Computed values

* Mo2Pd5Pt5 [C2/m]: r2SCAN meta-GGA mean Bader basin volume V_Bader of Mo 12.5 Å^3, mean Bader basin volume V_Bader of Pd 14.5 Å^3, mean Bader basin volume V_Bader of Pt 16.6 Å^3
* Sn3PS4F3 [R3]: r2SCAN meta-GGA mean Bader basin volume V_Bader of Sn 28.8 Å^3, mean Bader basin volume V_Bader of P 10.3 Å^3, mean Bader basin volume V_Bader of S 30.7 Å^3, mean Bader basin volume V_Bader of F 15.8 Å^3
* FeTaTe3 [P21/m]: r2SCAN+rVV10 mean Bader basin volume V_Bader of Fe 13.7 Å^3, mean Bader basin volume V_Bader of Ta 15.4 Å^3, mean Bader basin volume V_Bader of Te 34.9 Å^3
* Pd3RhTe6 [R3]: r2SCAN meta-GGA mean Bader basin volume V_Bader of Pd 18.6 Å^3, mean Bader basin volume V_Bader of Rh 18.2 Å^3, mean Bader basin volume V_Bader of Te 28.5 Å^3
* MgNb4Pt5 [P4/mmm]: r2SCAN meta-GGA mean Bader basin volume V_Bader of Mg 5.2 Å^3, mean Bader basin volume V_Bader of Nb 13.2 Å^3, mean Bader basin volume V_Bader of Pt 20.4 Å^3
* Mg5ZrAg4 [P4/mmm]: r2SCAN meta-GGA mean Bader basin volume V_Bader of Mg 6.9 Å^3, mean Bader basin volume V_Bader of Zr 35.1 Å^3, mean Bader basin volume V_Bader of Ag 30.0 Å^3
* AgAuF4 [I4/mcm]: r2SCAN meta-GGA mean Bader basin volume V_Bader of Ag 17.9 Å^3, mean Bader basin volume V_Bader of Au 17.4 Å^3, mean Bader basin volume V_Bader of F 13.1 Å^3
* Pt6Zn5Ga [Immm]: r2SCAN meta-GGA mean Bader basin volume V_Bader of Pt 18.3 Å^3, mean Bader basin volume V_Bader of Zn 10.2 Å^3, mean Bader basin volume V_Bader of Ga 10.3 Å^3
* Sc3IrPd2Al3 [P-62m]: r2SCAN meta-GGA mean Bader basin volume V_Bader of Sc 11.4 Å^3, mean Bader basin volume V_Bader of Ir 36.4 Å^3, mean Bader basin volume V_Bader of Pd 29.9 Å^3, mean Bader basin volume V_Bader of Al 9.2 Å^3
* MoO(AsO4) [P4/n]: r2SCAN+U+rVV10 mean Bader basin volume V_Bader of Mo 9.9 Å^3, mean Bader basin volume V_Bader of As 7.4 Å^3, mean Bader basin volume V_Bader of O 13.2 Å^3
* Ta5W4Cu [P4/mmm]: r2SCAN meta-GGA mean Bader basin volume V_Bader of Ta 14.9 Å^3, mean Bader basin volume V_Bader of W 18.9 Å^3, mean Bader basin volume V_Bader of Cu 14.7 Å^3
* FeAl2 [Fd-3m]: r2SCAN meta-GGA mean Bader basin volume V_Bader of Fe 23.2 Å^3, mean Bader basin volume V_Bader of Al 8.9 Å^3
* tetragonal YOF: r2SCAN meta-GGA mean Bader basin volume V_Bader of Y 13.0 Å^3, mean Bader basin volume V_Bader of O 12.7 Å^3, mean Bader basin volume V_Bader of F 15.4 Å^3
* TlZnPO4 [P21]: r2SCAN meta-GGA mean Bader basin volume V_Bader of Tl 29.7 Å^3, mean Bader basin volume V_Bader of Zn 10.7 Å^3, mean Bader basin volume V_Bader of P 2.8 Å^3, mean Bader basin volume V_Bader of O 15.5 Å^3
* La4CoSn [C2/m]: r2SCAN meta-GGA mean Bader basin volume V_Bader of La 28.6 Å^3, mean Bader basin volume V_Bader of Co 21.1 Å^3, mean Bader basin volume V_Bader of Sn 44.6 Å^3
* ZrH2Cl3 [P63/mmc]: r2SCAN+rVV10 mean Bader basin volume V_Bader of Zr 13.0 Å^3, mean Bader basin volume V_Bader of H 10.4 Å^3, mean Bader basin volume V_Bader of Cl 32.4 Å^3
* Y3Co4B4N3 [I4/mmm]: r2SCAN meta-GGA mean Bader basin volume V_Bader of Y 12.7 Å^3, mean Bader basin volume V_Bader of Co 11.6 Å^3, mean Bader basin volume V_Bader of B 6.6 Å^3, mean Bader basin volume V_Bader of N 13.4 Å^3
* Sr2CaTe3 [Immm]: r2SCAN+rVV10 mean Bader basin volume V_Bader of Sr 20.3 Å^3, mean Bader basin volume V_Bader of Ca 15.4 Å^3, mean Bader basin volume V_Bader of Te 52.0 Å^3
* In2TeO6 [Pnnm]: r2SCAN meta-GGA mean Bader basin volume V_Bader of In 12.0 Å^3, mean Bader basin volume V_Bader of Te 8.5 Å^3, mean Bader basin volume V_Bader of O 14.6 Å^3
* SrLaPt2 [Amm2]: r2SCAN meta-GGA mean Bader basin volume V_Bader of Sr 18.3 Å^3, mean Bader basin volume V_Bader of La 22.8 Å^3, mean Bader basin volume V_Bader of Pt 30.8 Å^3
* Mg2Ir5SiB2 [P4/mbm]: r2SCAN meta-GGA mean Bader basin volume V_Bader of Mg 5.0 Å^3, mean Bader basin volume V_Bader of Ir 18.9 Å^3, mean Bader basin volume V_Bader of Si 8.9 Å^3, mean Bader basin volume V_Bader of B 6.4 Å^3
* LaIr3P2 [C2/m]: r2SCAN meta-GGA mean Bader basin volume V_Bader of La 18.4 Å^3, mean Bader basin volume V_Bader of Ir 17.7 Å^3, mean Bader basin volume V_Bader of P 13.7 Å^3
* FeUSe3 [Cmcm]: r2SCAN meta-GGA mean Bader basin volume V_Bader of Fe 11.8 Å^3, mean Bader basin volume V_Bader of U 20.1 Å^3, mean Bader basin volume V_Bader of Se 26.0 Å^3
* Ni2HfGe [P63/mmc]: r2SCAN meta-GGA mean Bader basin volume V_Bader of Ni 13.5 Å^3, mean Bader basin volume V_Bader of Hf 13.1 Å^3, mean Bader basin volume V_Bader of Ge 15.9 Å^3